Computed values

Formula; Space group; System; Theory; Result
TiNi3Zn2; P4/mmm, tetragonal; (110) facet, 7.7 Å film; DFT-PBEsol; surface energy 1.92 J/m2
CaYSeS; R3m, rhombohedral; (11-20) facet, 7.9 Å film; DFT-HSE06; computed band gap 0.00 eV
Sc3Pd2Zn7; C2/m; Cd substituting for Pd, 1 in 6; DFT-HSE06; density of states within about 0.4 eV of the Fermi level 0.527 states/eV per atom
Mg2Cd2ZnS5; Cm; Ag substituting for Zn, 1 in 5; DFT-HSE06; substitution energy 2.82 eV